Computed values

r2SCAN run on m-zirconium oxide finished: static relative permittivity = 20.1; vs measured: static permittivity = 25 (monoclinic)
MACE-MPA-0 (machine-learned potential) run on MnInSn [I4mm] (remark: without LO-TO splitting) finished: highest optical phonon frequency at Γ = 133 1/cm
LDA run on hexagonal ordered Si0.5Sn0.5 [P-6m2], at 2 GPa finished: volume per atom = 25.4 Å^3/atom
LDA run on monoclinic HgCu2SiSTeSe2 [Cm] (remark: doubtful: it includes the strain energy of another functional's geometry) finished: enthalpy of formation = -0.25 eV/atom
r2SCAN run on K4InBr5 [I4/m] finished: volume per atom = 36.2 Å^3/atom
MACE-MPA-0 (machine-learned potential) run on monoclinic nickel tungsten boride (NiW3B4) [Cm] finished: volume per atom = 9.9 Å^3/atom
TASK run on AuPbTeF [P4/nmm], at 6 GPa finished: calculated Eg (direct) = 1.569 eV
PBEsol run on YSc3O8 [Cm], +1.6% biaxial strain in the (010) plane finished: static relative permittivity = 13.8
AM05 run on cubic nickel arsenide (Ni2As) [Fm-3m] finished: bulk modulus = 173 GPa
r2SCAN run on Y3GeTe2 [P-3m1] finished: ρλ along the c-axis = 24.86 10⁻¹⁶ Ω m²
HSE06 run on trigonal scandium nitride (Sc3N2) [P-3m1], (0001) plane strained biaxially by +1% finished: lowest optical-branch frequency at the BZ center (negative for an imaginary mode) = 152.3 1/cm
M06-SX run on hexagonal barium gold germanide (BaAuGe) [P-6m2] finished: electronic density of states near the Fermi level (within about 0.2 eV) = 0.520 states/eV per atom, average band velocity magnitude at EF = 6.247 10⁵ m/s
PET-OMat-S+D3(BJ) (machine-learned potential) run on rhombohedral AlGa4PAs4 [R3m] finished: lowest optical-branch frequency at the BZ center (negative for an imaginary mode) = 42.70 1/cm
r2SCAN+D3(BJ)-ATM run on AuGeTaO5 [C2/c] (remark: doubtful: it includes the strain energy of another functional's geometry) finished: enthalpy of formation = -1.86 eV/atom
LDA run on monoclinic magnesium indium chloride (MgIn2Cl4) [C2/m] finished: calculated band gap = 2.45 eV
LDA run on K2AlH5 [P4/mmm] (remark: without LO-TO splitting) finished: highest optical phonon frequency at Γ = 1587 1/cm